DFT results

Q: What does r2SCAN+SOC give for intermetallic BaPdCdGa [R3m]?
A: The calculated band gap is 0.00 eV.

Task: estimate the HSE06 hybrid DFT result for Sr₂PI [P3̄m1] (at the lattice parameters of Ba₂PI).
Answer: calculated band gap 2.12 eV

Q: What does DD-RSH-CAM give for BeZnSTe [R3m] (+0.8% uniaxial strain along [0001])?
A: The calculated band gap is 1.85 eV.

Task: estimate the HISS result for lead zinc tin selenide (Pb₂ZnSnSe₄) [P2/m].
Answer: calculated band gap 0.00 eV